Simulation summary

formula, symmetry, system, functional, remark, result
CoPt3Ni2, "C2/m, no. 12", -, HSE06, -, density of states within about 0.2 eV of the Fermi level 0.243 states/eV per atom; spin polarisation near the Fermi level -1.02 %; largest spin moment on one atom 2.380 μB
CrRu5, "Cm, no. 8", "(010) surface plane, 6.7 Å thick layer", PET-OMat-S (machine-learned potential), -, surface energy 3.0 J/m2
CuHg2InSe4, "Cm, no. 8", "(010) surface plane, 10.5 Å thick layer", HSE06, -, calculated smallest direct gap 1.221 eV
PdCr2Te4, "I41/amd, no. 141", "neutral Te on the Cr site, supercell size: 28 atoms", HSE03, -, net spin moment of the cell 19.5 μB; largest spin moment on one atom 3.347 μB
HfCoGe, "P-62c, no. 190", "substitutional Mn on the Co site (next to 6 Ge and 3 Hf), site fraction 1/12", PBEsol, doubtful, net spin moment of the cell 1.107 μB
FeAlGe, P4/nmm, "(001) surface, 5.5 Å film", HSE06, doubtful: it includes the strain energy of another functional's geometry, surface energy 1.5 J/m2
SrScAu2Zn2, "C2/m, no. 12", -, r²SCAN, -, volume 22 Å³/atom
Pb2CdSe2Te, Immm, "(010) surface, 9.1 Å film", HSE06, -, calculated smallest direct gap 0.882 eV
In2SeS, "Pmn21, no. 31", "(110) surface plane, 7.6 Å thick layer", HSE06, -, surface energy 0.4 J/m2
CaIrCoSi2, "I-4m2, no. 119", "(100) surface plane, 7.9 Å thick layer", HSE06, doubtful: it includes the strain energy of another functional's geometry, surface energy 2.0 J/m2
ScMnAsO, "P4/nmm, no. 129", "neutral native Sc interstitial, supercell size: 32 atoms", PBEsol+DMFT, -, largest lasting moment of a d shell in the paramagnet 3.103 μB; largest instantaneous moment of a d shell 3.361 μB
BaCu2Al, "Pmmn, no. 59", "(010) surface plane, 3.5 Å thick layer", vdW-DF2, -, work function 3.4 eV
MoTe2, -, atomically thin sheet, MGGAC, -, ionization energy 5.4 eV
Rh2Ni2AsP, "P4mm, no. 99", -, HSEsol, -, density of states within about 0.4 eV of the Fermi level 0.099 states/eV per atom
CaPdCd, "Pnma, no. 62", -, r²SCAN, -, density of states within about 0.4 eV of the Fermi level 0.401 states/eV per atom
Cs2Li3GaO4, Ibam, -, r²SCAN, -, lattice constant a 5.021 Å; lattice constant b 9.987 Å; lattice constant c 11.86 Å
Cu4ZnHgGe2Se6Te2, "Amm2, no. 38", -, r²SCAN, -, volume 24 Å³/atom
MgZrN2, "I41/amd, no. 141", "(110) surface plane, 11.0 Å thick layer", HSE06, -, mean distance to the nearest neighbour 2.126 Å; distance between the film's outermost nuclei 9.293 Å; shortest distance between two atoms 2.065 Å
Ni5O8, "C2/m, no. 12", -, r2SCAN+rVV10, not the ground state, energy of formation -1.1 eV/atom
Sc2Pt5Zn, Pbam, "(100) surface, 11.1 Å film", WC, doubtful: it includes the strain energy of another functional's geometry, surface energy 2.4 J/m2
TiTaNi2Si2, "Amm2, no. 38", "neutral Si vacancy (10-fold site), 24-atom cell, μi = μi(pure element)", optB86b-vdW, doubtful: it includes the strain energy of another functional's geometry, defect formation energy 2.0 eV
Pb3Se2Te, P2/m, "neutral Te vacancy, 24-atom cell, from the pure elements", r²SCAN, -, defect formation energy 2.1 eV
MgCd3STe3, "R3m, no. 160", -, PBEsol, -, volume 31 Å³/atom
Fe4Co3, "I4/mmm, no. 139", -, PBEsol, -, calculated band gap 0.0 eV